Simulation summary

| Crystal | Symmetry | System | Method | Remark | Result |
|---|---|---|---|---|---|
| monoclinic ordered Mg₀.₂₅Zn₀.₇₅O | Cm, No. 8 | uniaxial [001] strain of -1% | rigid-ion Morse (force field) | - | strain energy per atom 0.353 meV atom⁻¹; tension-positive uniaxial stress -0.961 GPa |
| trigonal ordered Ga₀.₅Al₀.₅N | P3m1, No. 156 | (0001) in-plane biaxial strain of +2%, no out-of-plane cell relaxation | PBE | - | strain energy per atom 12.52 meV atom⁻¹; mean in-plane normal stress in the tension-positive convention 8.544 GPa |
| tetragonal ZrNbBa₂O₆ | P4/mmm, No. 123 | under biaxial strain of -4.5% in the (100) plane | PBEsol | doubtful | strain energy per atom 78.36 meV atom⁻¹ |
| rhombohedral MgGaScO₄ | R3m, No. 160 | under biaxial strain of +4.5% in the (101̄0) plane | PET-MAD-S 1.6 (machine-learned potential) | - | strain energy per atom 34.48 meV atom⁻¹; mean in-plane normal stress in the tension-positive convention 10.56 GPa |
| MoTe2 | - | sheet, +3.6% biaxial strain in its plane | r2SCAN | - | strain energy per atom 29.84 meV atom⁻¹; mean normal membrane stress (tension positive) 3.442 N/m |
| trigonal AlGaInAs₃ | P3m1, No. 156 | uniaxial [112̄0] strain of +1.5% | PBE | - | strain energy per atom 1.347 meV atom⁻¹; tension-positive uniaxial stress 1.178 GPa |
| tetragonal In₃SbP₂ | I4̄m2, No. 119 | under biaxial strain of -1.5% in the (110) plane | LDA | doubtful: it includes the strain energy of another functional's geometry | strain energy per atom -6.835 meV atom⁻¹ |
| rhombohedral Ti₄C₃N | R3̄m, No. 166 | (0001) in-plane biaxial strain of -3%, no out-of-plane cell relaxation | CHGNet 0.3.0 (machine-learned potential) | - | strain energy per atom 33.30 meV atom⁻¹; mean in-plane normal stress in the tension-positive convention -19.78 GPa |